## CH4 adsorbed on the amorphous Ta2O5 surface carrying 4.7 OH per square nanometre, coverage 0.79 per nm², intact
ωB97M-V//r2SCAN+rVV10 results
remark: not checked against measurements; one small patch, and a learned potential made the glass; the surface is metastable, as it has a lower form
adsorption energy (negative if bound): -0.28 eV

## Al(N(CH3)2)3 adsorbed on Al/Sc-terminated Al3Sc(111) precovered with 15.3 Al per nm², 2.03 nm² cell
RPBE//rev-vdW-DF2 results
remark: the same calculation in rev-vdW-DF2 missed its lab check on clean surfaces; the surface itself rearranges
adsorption energy (negative if bound): -1.00 eV
change in adsorption energy from the clean surface (positive if weaker): -0.68 eV